First-principles data

At the HSE06 on r²SCAN geometries level, 4H-SiC (P63mc) with V on 1.56% of the Si sites (7.6×10²⁰ cm⁻³) (periodic array of neutral dopants, site beside 4 C (quasi-cubic), at the undoped r2SCAN lattice, site symmetry m, no spin-orbit coupling) (remark: not checked against measurements; another form is close in energy, and other methods may prefer it) shows a vanadium character of the conduction band edge of 17 % and a CBM spin splitting (minority − majority) of -0.014 eV.